Calculated properties

Q: What does GGA-PBEsol give for Nb₃Mo₅ in Amm2?
A: The E_form is -0.09 eV atom⁻¹.

Q: What does optB88-vdW give for TaTiSi in I4/mmm (remark: doubtful: it includes the strain energy of another functional's geometry)?
A: The E_form is -0.51 eV atom⁻¹.

Task: estimate the GGA-PBEsol result for Ca6Cu2AuBi3 in Immm.
Answer: E_form -0.59 eV atom⁻¹

Task: estimate the r2SCAN+D3(BJ) result for Ag2SnSeTe2 in Cmc21.
Answer: E_form -0.16 eV atom⁻¹